Formula	Theory	Remark	Thermochemical reaction threshold ΔE(0 K) [eV]
dissociative electron ionisation of an isolated SbCl3(OH2) molecule giving neutral SbCl2(OH2), Cl⁺ and 2 outgoing electrons	r2SCAN-D4//ωB97X-D3(BJ)	not checked against measurements	16.50